compound; space group; case; functional; remark; dE_m/dε for in-plane biaxial strain, (001) plane (ε > 0 in tension, min. over orientations) [meV/%]; rate of change of the diffusion barrier with equibiaxial tensile strain in the (001) plane, highest value over orientations [meV/%]; minimum strain derivative of the migration barrier over orientations, uniaxial stress along [110] (tensile strain positive) [meV/%]; largest (most positive) strain coefficient of the migration energy among orientations, under uniaxial tension along [110] [meV/%]
MgO; Fm-3m; B migration by the interstitial mechanism, path: the lowest for long-range travel, charge -1; HSE06; "the supercell may bias an open shell's anisotropy; not checked against measurements"; -220; 57; -170; 27